Computed values

Hf on Al's site in wurtzite AlN (P63mc) (charge +1) was studied in r2SCAN (remark: such values missed their lab check), where its initial-state N 1s binding-energy shift from the perfect crystal (mean over 3 atoms 2.0 Å from the defect's centre, the lower in value of 2 sorts there) equals 0.80 eV, its initial-state N 1s binding-energy shift from the perfect crystal (one atom 2.0 Å from the defect's centre, the higher in value of 2 sorts there) equals 0.96 eV and its initial-state N 1s binding-energy shift from the perfect crystal (one atom 2.9 Å from the defect's centre) equals 0.92 eV. interfacial Si in the Ir(111)/Si₃N₄(0001) coincidence interface (beta polymorph of Si₃N₄) (one solute per 1.60 nm² of interface, lattice-matched at 25:3 surface cells with a 30° twist, mismatch strain of 3.2% and 3.2% taken up by Si₃N₄) was studied in r2SCAN (remark: this method missed its lab check; an idealized interface, with no sites tried inside the Si3N4; includes a transfer of charge that parted faces wouldn't have), where its Rice-Wang change in the work of separation per solute atom (negative if embrittling) (solute on the Si3N4 fracture surface) equals 1.67 eV and its change in the work of separation per area (solute on the Si3N4 fracture surface) equals 0.17 J/m². the gas-phase dissociation B(vinyl)2 → B(vinyl) + C2H3 was studied in ωB97M-V//ωB97X-D3(BJ) (remark: not checked against measurements), where its bond dissociation energy at 0 K equals 4.03 eV. Within HSE06, a Mn-for-Si substitution (Mn_{Si}) in zinc-blende Si₀.₅Ge₀.₅ (ordered alloy, lowest-energy configuration for each charge state) (remark: it may have changed its form; not checked against measurements) is found to have a transition level above the valence band top at -1% strain under uniaxial stress along [110] in the most favourable orientation (-1/-2) of 0.680 eV. Within r2SCAN+rVV10, single Rh atom on free-standing monolayer 1H-WS₂ with one S of the top layer substituted by O (where the adatom comes to rest from above, 2D periodic sheet model with 81 atoms) is found to have a highest filled level relative to the vacuum (on the atom's side) of -5.01 eV and a lowest empty level relative to the vacuum (on the atom's side) of -4.36 eV. Bis(cyclopentadienyl)dimethylhafnium adsorbed on amorphous Al₂O₃ film surface with an areal OH density of 7.2/nm² (simulation cell cross-section 1.11 nm²) was studied in r2SCAN+rVV10 (remark: not checked against measurements; includes a surface proton's move; one patch of a glass that a learned potential made; the slab has a lower form), where its molecular adsorption energy (negative if bound) equals -1.02 eV. Within transition-state theory on r2SCAN+rVV10, RuO4 adsorbed on a full inhibitor layer of (dimethylamino)trimethylsilane (bound by SiMe3(NMe2) + H* → SiC3H9* + C2H7N; 2.8 per nm²) on amorphous SiO2 with 4.1 OH per nm² (1.45 nm² cell) (remark: not checked against measurements; one patch of a glass that a learned potential made; the slab has a lower form; with estimated vibrations) is found to have a Arrhenius activation energy of molecular desorption (250 °C) of 0.34 eV, a log10 of the prefactor of molecular desorption in s⁻¹ (250 °C) of 15.4, a log10 of the rate constant of molecular desorption in s⁻¹ (150 °C) of 11.4, a log10 of the rate constant of molecular desorption in s⁻¹ (250 °C) of 12.1 and a log10 of the rate constant of molecular desorption in s⁻¹ (350 °C) of 12.7. initially bare GaN(10-10), after adsorbing 3.0 HCl per nm² (0.99 nm² cell) was studied in r2SCAN+rVV10, where its number of broken back bonds in the cell equals 0.0.